Computed values

ordered GeSe0.25S0.75 (No. 2), phosphorus dopant on a sulfur site, ordered alloy, Wyckoff position 2i, coordinated by 3 Ge at an average distance of 2.44 Å by DD-RSH-CAM (remark: this method missed its lab check) -> highest stable defect charge state 0.00 e, lowest stable defect charge state -1 e
rhombohedral AlLaO3, silicon–calcium complex (Si_Al–Ca_La), charge state 0 by r2SCAN (remark: such values missed their lab check) -> initial-state O 1s core-level binding energy shift relative to the pristine crystal for an atom 3.1 Å from the defect center (higher value of 2 inequivalent site types at that distance) 0.35 eV, initial-state ΔE_B(O 1s) w.r.t. perfect crystal (avg. of 2 atoms at r = 3.2 Å from defect center, lower-valued of 2 site types at this r) -0.09 eV, initial-state O 1s core-level binding energy shift relative to the pristine crystal for an atom 3.2 Å from the defect center (higher value of 2 inequivalent site types at that distance) 0.34 eV, defect-induced change in the 1s binding energy of one oxygen atom 3.9 Å from the center of the defect (initial-state model, relative to the perfect crystal) -0.19 eV, defect-induced change in the 1s binding energy of one oxygen atom 4.1 Å from the center of the defect (initial-state model, relative to the perfect crystal) -0.12 eV, defect-induced change in the 1s binding energy of one oxygen atom 4.3 Å from the center of the defect (initial-state model, relative to the perfect crystal) -0.09 eV
cubic AlSb, scandium dopant on an aluminum site, atoms exchanged with reservoirs of the pure elements by HSE06 (remark: a hybrid suits this metal reservoir poorly; not checked against measurements) -> formation energy for E_F in the middle of the band gap -0.22 eV, defect charge state q (E_F at midgap) 0.00 e, defect formation energy at the valence band maximum (q = 0) -0.22 eV
theta-Al2O3, vacancy–gallium complex (V_O–Ga_Al), most favourable atomic arrangement for each defect charge by HSE06 (remark: the supercell may bias an open shell's anisotropy; its two charges lie on unlike sites or axes; not checked against measurements) -> Fermi level above E_V at which the stable charge state changes between -1 and -2, for a hydrostatic volume change of -1.5% 6.541 eV, Fermi level above E_V at which the stable charge state changes between -1 and -2, for a hydrostatic volume change of +1.5% 6.284 eV, thermodynamic transition level ε(-1/-2) relative to the valence band maximum under -2% biaxial strain in the (001) plane 6.636 eV, (-1/-2) charge transition level above the VBM at -1% strain under uniaxial stress along [100] 6.419 eV, (-1/-2) charge transition level above the VBM at +1% strain under uniaxial stress along [100] 6.402 eV
the aqueous cleavage of the Y-O bond of Y(OH)2(H2O)-OY(OH)2(H2O) (a cluster model of Y2O3) by HCl, 3 further explicit waters, etchant at 1 mol/L, its parts already together, a path on which the metal first binds the new group by r2SCAN-D4/SMD//B3LYP-D4 (remark: this method missed its lab check; includes the metal's uptake of water; the metal may hold too few waters; forms with a further bridge, which can be much lower, were left out) -> Gibbs energy of the Y–O cleavage transition state (TS2) at 25 °C measured from the reactants at infinite separation -91.6 kJ/mol, Gibbs energy ΔG of the post-reactive complex relative to the reactants at infinite separation (25 °C) -107.7 kJ/mol
amorphous 1:4:1 indium-gallium-zinc oxide, Ga atom (bonded to 4 O at 1.83 to 1.95 Å) (the highest in coupling of 3 such), undefected host, quenched structure no. 7 by r2SCAN with semicore states (remark: such values missed their lab check; a learned potential made the glass) -> ⁷¹Ga quadrupole coupling constant (C_Q) 23.5 MHz
Ge(100)-2×1 fully covered by Cl-Ge-Ge-Cl dimers, one impact of a neutral 25 eV Ar atom, impinging normally, impact parameters 0.71 Å (Ge, 2.6 Å below the top) and 1.29 Å (Ge, 4.0 Å below the top), slab 0 K, depth below the host's uppermost atom, negative if above by r2SCAN molecular dynamics (remark: one trajectory, not a mean) -> E_k(slab) after 1.2 fs 0.00 eV, E_k(slab) after 7.1 fs 0.00 eV, E_k(slab) after 13 fs 0.00 eV, E_k(slab) after 19 fs 0.04 eV, E_k(slab) after 25.2 fs 0.23 eV, E_k(slab) after 31.4 fs 0.59 eV
sigma-9 (221)[1-10] symmetric tilt grain boundary in bcc Mo containing Ni, Mo substitutional site, 0.8 Å off the boundary plane, 1 solute/0.89 nm² by r2SCAN (remark: this method missed its lab check) -> segregation energy relative to a substitutional site in bulk Mo (negative = favorable segregation) -1.40 eV
a shorted capacitor of wurtzite Al0.67Sc0.33N (0001) between Ti-ended TiN(111) electrodes, 8 cation planes thick, ordered alloy with zigzag chains of the rarer cation, rock-salt TiN strained to fit the film, abrupt single-domain model, polarized from bottom to top, with one added N atom in the bottom electrode, one per 55 Å², neutral cell by RPBE on r2SCAN+rVV10 geometries (remark: not checked against measurements; the electrode is strained by up to 5.6%; an electrode reconstructed; the added atom left the layer that it was put in) -> formation energy of the added N, relative to N2 at 0 K, uncorrected 5.35 eV
near-interfacial V_O in an amorphous Y2O3/SiO2 bilayer, both layers amorphous, within a-SiO2, 4.3 Å beyond interface 1, first shell of 2 Si by HISS (remark: one site in one model; a metastable level in HSE06; the same calculation in HSE06 missed its lab check) -> thermodynamic charge-state transition energy (+1/0) measured from the valence band top of amorphous Y2O3 0.96 eV
the intermediate in the aqueous cleavage of the Si-N bond of Si(OH)3-NH2 (a cluster model of silicon nitride) by HF, 2 further explicit waters, etchant at 1 mol/L, associative path; at this point: adduct by B3LYP-D4/C-PCM -> d(Si–N) for the bond to the leaving group 1.953 Å, internuclear separation R(Si–F) of the new bond 1.735 Å, angle of the new bond relative to the bond to the leaving group 178 degrees
fourth intermediate in the aqueous cleavage of the Si-H bond of SiH(NH2)2-H (a cluster model of hydrogen-rich nitride or polysilazane) by water, 3 further explicit waters, in pure water, associative path; at this point: adduct by B3LYP-D4/C-PCM -> d(Si–H) for the bond to the leaving group 1.511 Å
Si(100)-2×1 with the dangling bond of every dimer atom saturated by one Cl, etch step (*Si)2(*SiCl)Si• + PF5(g) → (*Si)2(*SiCl)SiF + PF4(g) (the dangling bond taking F from PF5), supercell cross-section 1.18 nm² by r2SCAN+rVV10 (remark: its k-points omit Γ, so the gap may be too wide) -> calculated initial thin-slab band gap including surface states 1.12 eV, calculated electronic band gap of the thin slab in the transition structure, with surface states included 0.42 eV, calculated thin-slab E_gap incl. surface states after reaction and desorption of any volatile product 1.50 eV
monoclinic HfO2 (P21/c), Si on Hf's site next to W on Hf's site, charge 0, spin 1, about C1 symmetry, nucleus: Si with 4 O at 1.65 to 1.72 Å, part of the defect, 3.65 Å from the atom with the most spin by DD-PBE0 on HSE06 geometries -> Voronoi atomic spin population ρ 0.007 electrons
polar orthorhombic (Pca21) ZrO2 with Ge on 6.25% of the cation sites and Sn on 6.25% of the cation sites, relaxed lattice parameters and positions (zero stress), one Zr28Ge2Sn2O64 SQS, no configurational averaging by r2SCAN+rVV10 (remark: not checked against measurements) -> a-axis lattice constant 5.317 Å, cell parameter b 5.034 Å, c-axis lattice parameter 5.074 Å
three-N-backbonded Si dangling bond plus SH near the interface between Si3N4 and the polar faces of GaN, N-face (000-1) GaN/a-Si3N4 interface 2, 5.1 Å into the Si3N4 by HSE06 (remark: one site in one model; the defect moves or rebonds away from this site) -> integrated spin density in charge state +1 1 Bohr magnetons, peak single-atom spin from Hirshfeld population analysis, on N, in the +1 charge state 0.66 Bohr magnetons